Computed values

ωB97X-D3(BJ) run on reactant complex of the gas-phase reaction Al(CH3CH(CH3)O)(CH3)2 + HOSiH2OSiH2OH → Al(OSiH2OSiH2OH)(CH3CH(CH3)O)(CH3) + CH4, singlet; path: direct proton transfer from the second OH; second reactant: a molecular model of a pair of neighbouring silanols; surface modeled: silica finished: interatomic distance R(Al-C) for the bond cleaved during the reaction = 1.96 Å, Mayer bond order for the aluminum–carbon bond that undergoes cleavage in the reaction = 1.10, H-O distance (shorter bond that the reaction breaks) = 0.96 Å, H-O Mayer bond order (shorter bond that the reaction breaks) = 0.94, H-O distance (longer bond that the reaction breaks) = 0.98 Å, H-O Mayer bond order (longer bond that the reaction breaks) = 0.89
ωB97X-D3(BJ) run on gaseous AlMe(SiH3)⁻, singlet, anion of: methyl(silyl)aluminium finished: r(Al-C) = 2.049 Å, r(Al-Si) = 2.575 Å, angle C-Al-Si = 91 deg
ωB97X-D3(BJ) run on the transition state of the gas-phase ligand exchange MoH2Cp2 + AlH3 → MoH3Cp + AlH2Cp, triplet path finished: interatomic distance R(Al-C) of the incipient bond = 2.73 Å, Mayer bond index for the forming Al-C bond = 0.26
ωB97X-D3(BJ) run on gaseous Al(CH2SiMe3)Cl2⁻, doublet, anion of: dichloro(trimethylsilylmethyl)aluminium finished: Al–C distance (center to ligand) = 1.990 Å, Al–Cl distance (center to ligand) = 2.214 Å, θ_min(C–Al–Cl) = 107 deg, largest C–Al–Cl bond angle = 110 deg, ∠Cl–Al–Cl = 106 deg